Calculated properties

Task: estimate the GGA-PBEsol result for lithium yttrium oxide (LiYO2) [I41/amd] (cell parameters taken from LiInO2) (remark: without LO-TO splitting).
Answer: highest phonon wavenumber at q = 0 (without LO–TO splitting) 552 cm^-1

Task: estimate the LDA result for ordered As2S1.5Te1.5 [Immm].
Answer: ρ_calc 5.938 g/cm^3, average nearest-neighbor distance ⟨dNN⟩ 2.701 Å, a-axis lattice constant 4.085 Å, lattice parameter b 5.602 Å, cell parameter along the c axis 19.03 Å and mean As-site bond distance (CN = 6) 2.791 Å